formula; space group; system; theory; remark; result
In5Ga2Te5Se2; P1; neutral V_In center (site 2 of 5), 42-atom cell, from the pure elements; r2SCAN; doubtful; defect formation energy 0.13 eV
CrB-type manganese monoboride(001) slab; -; 4.4 Å film; LDA; doubtful: it includes the strain energy of another functional's geometry; surface energy per unit area 3.82 J/m²
LiCrBr4; P2/m; two-dimensional crystal, 2 layers; r2SCAN; -; electron affinity (EA) 5.38 eV
TiWRu6Al4; Pmmm; -; r2SCAN; -; density of electronic states g(E) within roughly 0.4 eV on either side of the Fermi level 0.448 states/eV per atom
Ba2Au5Ga(100) slab; I4mm; 13.0 Å film; optB88-vdW; doubtful: it includes the strain energy of another functional's geometry; surface energy per unit area 0.78 J/m²
Hf4CoBi2; I4/mcm; -; r2SCAN; -; V/N 22.4 Å3/atom
SnGeS2Se2; Cm; -; TM; doubtful: differences from other cells or methods may come from unequal k-meshes, smearings or other settings; CBM effective mass 0.40 m0
Mn2Pd3Au6(001) slab; C2/m; 9.8 Å film; r2SCAN; -; total magnetic moment per atom 0.89 μB/atom
InGa6P4As3; Cm; neutral V_P center (site 2 of 4), 42-atom cell; HSE06; -; calculated HOMO-LUMO energy gap ΔE_HL 0.000 eV
hafnon (hafnium silicate); -; Ru_Si center, 1 in 8; PBEsol; doubtful: two programs disagree under PBEsol; "net magnetic moment of the simulation cell (spin only) 2 μ_B; largest atomic spin magnetic moment 0.986 μ_B"
W2SeTe3; Cm; sheet, 4 layers; r²SCAN+rVV10; -; "mean NN distance 2.628 Å; thickness d from the bottommost to the topmost atom 24.77 Å; average spacing between adjacent layers 7.031 Å"
In5Al2As6Sb; Cm; neutral H_i center, 28-atom cell; HSE06; -; "calculated widest gap in the density of states around E_F 0.638 eV; calculated HOMO-LUMO energy gap ΔE_HL 0.000 eV"